First-principles data

Rb2C2O4 (space group Pbam) by DFT-r2SCAN → dE_g/dP -29.7 meV/GPa, calculated change in band gap per unit volumetric strain 0.93 eV, calculated hydrostatic deformation potential of the lowest direct gap (dE/d ln V) 0.93 eV, bulk modulus under hydrostatic loading 31.4 GPa
Ba2Co3F10 (space group C2/m) by r2SCAN+U → Bader partial charge averaged over Ba sites 1.75 e, Bader partial charge averaged over Co sites 1.53 e, Bader partial charge averaged over F sites -0.81 e
CaLa3Ni8 (space group R3m) by DFT-r2SCAN → bulk modulus 108 GPa
Cr2Th3N6 (space group I4/mmm) by DFT-r2SCAN → Cr-site μ_spin magnitude (incl. SOC) 1.74 Bohr magnetons
CaAl2SiO6 (space group Cc) by r2SCAN shifted to the HSE06 gap → E_onset (direct absorption, α = 1/μm) 6.86 eV, calculated offset of the absorption onset above the band gap 0.22 eV, E_onset (direct absorption, α = 10/μm) 7.77 eV, direct optical absorption coefficient α at λ = 589 nm 0.00 per μm, ideal solar cell efficiency η (thickness L = 0.5 μm, direct absorption) 0.0 %
Li2FeCr(PO4)2 (space group P21/m) by r2SCAN+U → Bader partial charge averaged over Li sites 0.91 e, Bader partial charge averaged over Fe sites 1.54 e, Bader partial charge averaged over Cr sites 1.55 e, Bader partial charge averaged over P sites 3.85 e, Bader partial charge averaged over O sites -1.58 e
Mg2Mn3O8 (space group C2/m) by r2SCAN+U → highest spin moment in any atom-centred sphere 2.63 Bohr magnetons
Sc3Ni2CuZn3 (space group P-62m) by DFT-r2SCAN → 3d-projected electron count per Zn site in the occupied bands 9.9, occupied Zn 3d band center relative to the Fermi level -7.29 eV
Mg30AlTiO32 (space group P4/mmm) by r2SCAN+U → CBM effective mass 0.37 m_e
Pd2ZnAl (space group P4/mmm) by DFT-r2SCAN → electric field gradient V_zz at Pd 0.43 ×10²¹ V/m², asymmetry parameter of the electric field gradient at Pd 0.00, magnitude of e²qQ/h at the Pd site 6.90 MHz, position of the highest-frequency peak in the palladium NQR spectrum 2.07 MHz, electric field gradient V_zz at Zn -0.53 ×10²¹ V/m², asymmetry parameter of the electric field gradient at Zn 0.00
Rb3La3ZrSe8 (space group R-3m) by r2SCAN+rVV10 → 4p-projected electron count per Rb site in the occupied bands 6.0, barycentre of the filled part of the Rb 4p band referenced to the valence band edge E_v -10.19 eV, 5d-projected electron count per La site in the occupied bands 1.7, 4f-projected electron count per La site in the occupied bands 0.2, barycentre of the filled part of the La 4f band referenced to the valence band edge E_v -0.73 eV, 4d-projected electron count per Zr site in the occupied bands 2.5
Rb2AgLuF6 (space group Fm-3m) by DFT-r2SCAN → electron effective mass for density of states calculations 0.52 m_e, effective density of states for electrons at T = 300 K 9.5e+18 cm⁻³, energy difference between the first and second conduction bands 3.37 eV, hole effective mass m_p* 3.4 m_e, hole DOS effective mass 19 m_e, effective density of states for holes at T = 300 K 2.1e+21 cm⁻³
Y4NiIn (space group F-43m) by DFT-r2SCAN → interband ε_2 at 3 eV 11, interband ε_2 at 5 eV 6.5
Sc3RuPt2 (space group P-3m1) by DFT-r2SCAN → unscreened free-electron (Drude) plasma energy 5.67 eV, lowest plasmon energy 11.89 eV, localized surface plasmon resonance quality factor −ε_1/ε_2 at 633 nm 0.45, solar absorptance at zero transmittance 39 %, visible light transmittance of a 10 nm film 45 %, width of the hyperbolic region 0.00 eV
Mg3NiCl8 (space group R-3m) by DFT-HSE06 → calculated band-gap energy 4.4 eV
Zr13S24 (space group P-1) by DFT-r2SCAN (remark: metallic, and in good metals electrons carry most of the heat) → K/μ 1.42, compressional wave velocity 4.51 km s⁻¹, transverse acoustic velocity 2.72 km s⁻¹, average speed of sound 3.01 km s⁻¹, T_D 315 K, minimum lattice thermal conductivity 0.69 W/m·K
ThCmO4 (space group I4_1/amd) by DFT-r2SCAN → formation energy per atom -3.6 eV per atom
SrIr2GeAs (space group I4mm) by DFT-r2SCAN → 4s-projected electron count per As site in the occupied bands 1.7, occupied As 4s band center relative to the Fermi level -12.31 eV, 4p-projected electron count per As site in the occupied bands 3.7, occupied As 4p band center relative to the Fermi level -4.94 eV
B2 TiRe by DFT-r2SCAN → first-neighbor distance r(Ti–Re) 2.69 Å
SrCoF6 (space group C2/m) by r2SCAN+U → b-axis hole mass m_h,b 4.6 m_e, hole mass 24° off the a-axis 5.8 m_e, hole effective mass at 24° from the c* axis 20 m_e
K4PuO5 (space group P-1) by DFT-r2SCAN → effective density of states for holes at T = 300 K 9.5e+20 cm⁻³, ΔE to next VB (same spin) 0.03 eV, ΔE to VB top of opposite spin 1.18 eV
K2AgAsI6 (space group R3) by r2SCAN+rVV10 → mean atoms-in-molecules (AIM) basin volume for K 24.2 Å^3, mean atoms-in-molecules (AIM) basin volume for Ag 25.8 Å^3, mean atoms-in-molecules (AIM) basin volume for As 18.8 Å^3, mean atoms-in-molecules (AIM) basin volume for I 48.7 Å^3
CaV2O5 (space group Cmcm) by r2SCAN+U (remark: elastically unstable) → elastic stiffness constant C11 148 GPa, elastic stiffness constant C12 50.2 GPa, elastic stiffness constant C13 87.8 GPa, elastic stiffness constant C22 123 GPa, elastic stiffness constant C23 63.0 GPa, elastic stiffness constant C33 161 GPa
C30H22N8O2 (space group P-1) by r2SCAN+rVV10 → CBM effective mass 8.90 m_e
Bi3Te2Se2 (space group C2/m) by r2SCAN+rVV10 → perceptual lightness L* 80, CIELAB a* -3, b* coordinate in CIELAB colour space -5, chroma C* 6
CsBiMnCl6 (space group P312) by DFT-HSE06 → calculated band-gap energy 4.8 eV
monoclinic TaTe2 (space group C2/m) by r2SCAN+rVV10 → ε_1 at 633 nm 5.8, imaginary relative permittivity (2nk) at 633 nm 13
CsNpBr6 (space group R-3m) by r2SCAN+U → Bader partial charge averaged over Cs sites 0.89 e, Bader partial charge averaged over Np sites 2.17 e, Bader partial charge averaged over Br sites -0.51 e
MgTi3Se6 (space group P2_1/m) by r2SCAN+rVV10 → first-neighbor distance r(Ti–Se) 2.48 Å, first-neighbor distance r(Mg–Se) 2.64 Å
In2Nb3S6 (space group R32) by r2SCAN+rVV10 → electric field gradient V_zz at In -3.52 ×10²¹ V/m², asymmetry parameter of the electric field gradient at In 0.00, magnitude of e²qQ/h at the In site 65.7 MHz, position of the highest-frequency peak in the indium NQR spectrum 11.0 MHz, electric field gradient V_zz at S 1.98 ×10²¹ V/m², asymmetry parameter of the electric field gradient at S 0.78
La2Rh3Ir (space group R-3m) by DFT-r2SCAN → DOS at the Fermi level (SOC included) 0.42 per eV per atom, E_coh (SOC) 5.72 eV per atom
MnPtSe4 (space group C2/m) by r2SCAN+rVV10 → net spin moment 0.0 μ_B/atom